{"compound": "Cl at the Σ17 (530)[001] symmetric tilt grain boundary in bcc Mo", "system": "substituting for Mo, 1.15 solute atoms per nm²", "method": "r2SCAN + Landauer transport", "remark": "this method missed its lab check on pure metals' clean boundaries; may not be converged", "ΔRA relative to the clean boundary [fΩ m²]": 0.039, "AR [fΩ m²]": 0.900, "average probability of electron reflection [%]": 51.9, "Landauer G/A [×10¹⁵ S/m²]": 0.5764}
{"compound": "Ni at the Σ11 (113)[1-10] STGB in fcc Cu", "system": "on Cu sites, solute coverage 3.14 atoms/nm²", "method": "PBEsol + Landauer transport", "remark": "the same calculation in r2SCAN missed its lab check on pure metals' clean boundaries; the solute hardly binds there; the solute's site lies off the boundary plane; may not be converged", "ΔRA relative to the clean boundary [fΩ m²]": 0.050, "AR [fΩ m²]": 0.115, "average probability of electron reflection [%]": 11.6, "Landauer G/A [×10¹⁵ S/m²]": 1.005}
{"compound": "P at the (10-11)[1-210] symmetric tilt grain boundary in hcp Ru", "system": "on Ru sites, solute coverage 1.52 atoms/nm²", "method": "LAK + Landauer transport", "remark": "the same calculation in r2SCAN missed its lab check on pure metals' clean boundaries; may not be converged", "ΔRA relative to the clean boundary [fΩ m²]": 0.177, "AR [fΩ m²]": 0.465, "average probability of electron reflection [%]": 43.1, "Landauer G/A [×10¹⁵ S/m²]": 0.9264}
{"compound": "oxygen at the symmetric [1-10] tilt boundary Σ3 (112) of fcc rhodium", "system": "interstitial, 2.83 solute atoms/nm²", "method": "PBEsol + Landauer transport", "remark": "the same calculation in r2SCAN missed its lab check on pure metals' clean boundaries; the solute changed the boundary's structure; the functionals differ widely on the added resistance; may not be converged", "ΔRA relative to the clean boundary [fΩ m²]": 0.012, "AR [fΩ m²]": 0.397, "average probability of electron reflection [%]": 47.7, "Landauer G/A [×10¹⁵ S/m²]": 1.202}
{"compound": "S substituting for Al at the Σ9 (221)[1-10] symmetric tilt grain boundary in CsCl-type RuAl", "system": "1.25 solute atoms per nm²", "method": "LAK + Landauer transport", "remark": "the same calculation in r2SCAN missed its lab check on pure metals' clean boundaries; may not be converged", "ΔRA relative to the clean boundary [fΩ m²]": 0.042, "AR [fΩ m²]": 0.943, "average probability of electron reflection [%]": 56.5, "Landauer G/A [×10¹⁵ S/m²]": 0.5990}
{"compound": "interstitial H at the Σ5 (310)[001] symmetric tilt grain boundary in CsCl-type NiAl", "system": "1.29 solute atoms per nm²", "method": "r2SCAN + Landauer transport", "remark": "this method missed its lab check on pure metals' clean boundaries", "ΔRA relative to the clean boundary [fΩ m²]": 0.020, "AR [fΩ m²]": 0.595, "average probability of electron reflection [%]": 37.3, "Landauer G/A [×10¹⁵ S/m²]": 0.6274}
{"compound": "silicon at the symmetric [1-10] tilt boundary Σ3 (112) of fcc iridium", "system": "on Ir sites, solute coverage 5.52 atoms/nm²", "method": "r2SCAN + Landauer transport", "remark": "this method missed its lab check on pure metals' clean boundaries; may not be converged", "ΔRA relative to the clean boundary [fΩ m²]": 0.208, "AR [fΩ m²]": 0.783, "average probability of electron reflection [%]": 61.0, "Landauer G/A [×10¹⁵ S/m²]": 0.7796}